DFT results

With r²SCAN, we obtain for monoclinic ZnAuNi [#11] a computed band gap of 0.00 eV.
Calculations on monoclinic CaTlPO4 [#11] with HSE06 yield a computed band gap of 5.42 eV.
Calculations on monoclinic PuCdBa2O6 [#14] with HSE06 yield a computed band gap of 2.74 eV.
Calculations on monoclinic Pt8GeSi2 [#12] with HSE06 yield a computed band gap of 0.00 eV.
Calculations on tetragonal Ga2Hf2Mg [#127] with r²SCAN yield a computed band gap of 0.00 eV.
Calculations on BaPd4In2 [I4/mcm] with r²SCAN yield a computed band gap of 0.00 eV.
With HSE06, we obtain for trigonal PuAgNaCl6 [#163] a computed band gap of 2.02 eV.
Calculations on monoclinic CrSrF6 [#12] with GW (G0W0@r2SCAN) yield a computed band gap of 3.24 eV.
Calculations on tetragonal PdZrSc2 [#123] with r²SCAN yield a computed band gap of 0.00 eV.
With HSE06, we obtain for rhombohedral In2PbBr6 [#146] a computed band gap of 2.71 eV.
With HSE06, we obtain for rhombohedral AcCsSeS [#160] a computed band gap of 3.51 eV.
With r²SCAN, we obtain for Mg2Al3Si2 [C2/m] a computed band gap of 0.00 eV.
Calculations on monoclinic NaK2Rb3Br6 [#12] with HSE06 yield a computed band gap of 5.48 eV.
Calculations on tetragonal MnTl2LiF6 [#139] with HSE06 yield a computed band gap of 3.04 eV.
With r²SCAN, we obtain for orthorhombic Cu3La [#62] a computed band gap of 0.00 eV.
Calculations on Mo2P4O15 [P21] with r2SCAN+U yield a computed band gap of 2.88 eV.
With HSE06, we obtain for monoclinic PuY2CeP4 [#10] a computed band gap of 0.00 eV.
Calculations on tetragonal GaCu2AgTe4 [#121] with HSE06 yield a computed band gap of 0.00 eV.
Calculations on monoclinic PtRh3B [#12] with HSE06 yield a computed band gap of 0.00 eV.
With HSE06, we obtain for rhombohedral HfLa2CaO6 [#146] a computed band gap of 6.06 eV.
With HSE06, we obtain for BiCrS2 [P2/c] a computed band gap of 0.00 eV.
Calculations on monoclinic ScBiO3 [#14] with HSE06 yield a computed band gap of 3.85 eV.
Calculations on TlZnGaO4 [R3m] with HSE06 yield a computed band gap of 1.96 eV.
With HSE06, we obtain for RaCeMn2O5 [P4/mmm] a computed band gap of 0.00 eV.